Computed values

Crystal & Symmetry & Theory & RPA surface energy [J/m^2] \\
\hline
Ti₂AlSi₃ & #38 & RPA on RPBE's orbitals, for r2SCAN+rVV10's lowest face & 1.80 \\
Sc₂In₂N & #166 & RPA on RPBE's orbitals, for r2SCAN+rVV10's lowest face & 0.86 \\
Sc₂RuCu & #123 & RPA on RPBE's orbitals, for r2SCAN+rVV10's lowest face & 1.55 \\
L21 ScCu₂Al & - & RPA on RPBE's orbitals, for r2SCAN's lowest face & 1.72 \\
CaY₂O₂ & #139 & RPA on RPBE's orbitals, for r2SCAN+rVV10's lowest face & 0.74 \\
NaCl-type CdS & - & RPA on RPBE's orbitals, for r2SCAN's lowest face & 0.50 \\
Na4OBr2 & I4/mmm & RPA on RPBE's orbitals, for r2SCAN+rVV10's lowest face & 0.20 \\
ZrS & #194 & RPA on RPBE's orbitals, for r2SCAN+rVV10's lowest face & 1.52 \\
Zr₂CuSb₃ & #115 & RPA on RPBE's orbitals, for r2SCAN+rVV10's lowest face & 0.90 \\
HfAg & #129 & RPA on RPBE's orbitals, for r2SCAN's lowest face & 1.50 \\
ZrCuGa2 & P4/mmm & RPA on RPBE's orbitals, for r2SCAN's lowest face & 1.87 \\
TiNb₃C₄ & #65 & RPA on RPBE's orbitals, for r2SCAN's lowest face & 1.87 \\
Pt₂Si & #139 & RPA on RPBE's orbitals, for r2SCAN's lowest face & 1.65 \\
ordered V₃Ge₀.₅Si₀.₅ & #200 & RPA on RPBE's orbitals, for PBEsol's lowest face & 2.57 \\
ScAu2 & I4/mmm & RPA on RPBE's orbitals, for r2SCAN's lowest face & 1.47 \\
MoAl & #129 & RPA on RPBE's orbitals, for r2SCAN's lowest face & 1.33 \\